Computed values

B3LYP-D4/C-PCM predicts that neutral aqueous hydrolysis of In(OH)2(H2O)–AsH2 (a cluster mimicking InAs) at the In–As bond (neat H₂O, hydrolytic route, 3 added explicit H₂O) (remark: this method missed its lab check; the metal has fewer neighbors than in many solids, so may react far more easily than its film; the metal may hold too few waters; ωB97M-V's barriers on metals are below measured ones) has a Gibbs energy rise at 25 °C (between the two points that set ωB97M-V's barrier) of 93.0 kJ/mol. r2SCAN+rVV10 gives wurtzite AlN with Sr on 12.5% of the cation sites and Zr on 12.5% of the cation sites (stress-free, one quasi-random Al36Sr6Zr6N48 cell) a longitudinal sound speed along c at open circuit of 8.39 km/s. transition-state theory on rev-vdW-DF2//r2SCAN+rVV10 gives the reaction O-[C3H9Si]* + HfCl4 → O-HfCl3* + [C3H9Si]Cl at a full inhibitor layer of (dimethylamino)trimethylsilane (bound by SiMe3(NMe2) + H* → SiC3H9* + C2H7N; 0.7 per nm²) on methylated a-SiO2 slab modeling SiOCH, bearing 2.8 Si-CH3 groups and 1.4 OH groups per nm² (A = 1.45 nm², P = 10 Pa) (remark: not checked against measurements; one patch of a glass that a learned potential made; the slab may have a lower form; with estimated vibrations) a log10 of the rate constant of the reaction from the adsorbed state in s⁻¹ (250 °C) of -0.3. r2SCAN meta-GGA predicts that a pair made of substitutional Sn on the Ga site and a native O interstitial in InGaZnO4 (P2/m, No. 10) (Ga and Zn ordered in rows, charge -1, Cs symmetry, local vibrational mode: the 2nd highest of 2 found about its light atoms, mainly a stretch of Sn-O) (remark: its lab check passed, but had no case like this; further local modes may be missing) has an isotope shift of the harmonic wavenumber (¹⁸O in place of ¹⁶O at the defect's O) of -17.4 cm-1. B2GP-PLYP-D3(BJ)//ωB97X-D3(BJ) predicts that the gas-phase dissociative electron attachment e⁻ + EtC≡CEt → CH3CHCCCH2CH3 + H⁻ (parent molecule: 3-hexyne) (remark: not checked against measurements) has a thermochemical threshold energy at 0 K of 3.15 eV. PBEsol ΔSCF on r2SCAN+rVV10 geometries predicts that a surface Ti atom (bonded to 5 N, and to O of the adsorbate; 0.1 Å below the adsorbate-free surface's top heavy atom) beside intact adsorbed BuOH on clean TiN(100) (surface coverage 0.86 nm⁻²) (remark: its lab check passed, but had no case like this; its calibration, in a metal, may not carry over) has a core-level Ti 2p3/2 binding energy (from the Fermi level, calibrated to one measured line) of 454.88 eV. BEEF-vdW on rescaled rev-vdW-DF2 geometries gives one C atom filling a monovacancy 3.0 Å beneath the Mo(100) surface (C does not stay on-site when relaxed) (remark: the same calculation in rev-vdW-DF2 missed its lab check on pure metals) a substitution energy (C taken from gaseous CH4 minus 2 H2, Mo returned to solid Mo) of 3.67 eV and a segregation energy (from the like site 4.6 Å deep, negative if this site is favored) of -0.20 eV. LAK on r2SCAN geometries predicts that a Ga atom (bonded to 4 O; 3.80 Å from the defect) at an O vacancy holding one H (charge -1; as H on metal; the missing O was bonded to 1 Ga and 3 Zn; nearest metals Ga at 1.6 Å, Zn at 1.6 Å, Ga at 2.0 Å, Ga at 3.2 Å and Ga at 3.3 Å) in amorphous In-Ga-Zn-O (In:Ga:Zn = 1:3:2) (remark: such values missed their lab check; a learned potential made the glass; it may ionize in a larger cell; metals trap two of the electrons, and in HSE06 such forms are almost never as stable as charge +1; the sign means little, as η is near 1) has a quadrupole coupling C_Q of ⁷¹Ga of -17.4 MHz. HISS predicts that interstitial H in amorphous In-Zn oxide (In:Zn = 1:2) (156-atom sample no. 5) (remark: a learned potential made the glass; not checked against measurements) has a transition level below conduction band (+1/-1, between each charge's most stable site, counting only the hydride at -1) of -0.88 eV and a transition level below conduction band (+1/-1, between each charge's most stable site) of -0.47 eV. ωB97X-D3(BJ) predicts that gaseous YS⁻ (singlet, anion of: yttrium monosulfide) has a Y-S distance of 2.323 Å. LDA on r2SCAN+rVV10 geometries predicts that a vacuum-separated HfO2 (-111) slab containing 6 cation layers and constructed from the monoclinic structure (space group P21/c) (bare, doped with 1 N for O and 1 F for O per 44 Å² cell, dopants in the outermost cation layer) (remark: the same calculation in r2SCAN+rVV10 missed its lab check) has a segregation energy from the film's middle (negative if favorable) of -0.760 eV per N. r2SCAN meta-GGA predicts that a pair made of a substitutional Sn impurity and an interstitial C atom in Si-I (charge +1, Cs symmetry, local vibrational mode: the highest of 2) has a share of the mode's kinetic energy (on the defect's C) of 0.82, a share of the mode's kinetic energy (on a Si 1.82 Å from the defect's C) of 0.07, a share of the mode's kinetic energy (on a Si 1.78 Å from the defect's C) of 0.07, a share of the mode's kinetic energy (on a Si 1.83 Å from the defect's C) of 0.04 and an angle of the motion from a ⟨111⟩ direction (for the defect's C) of 8 degrees.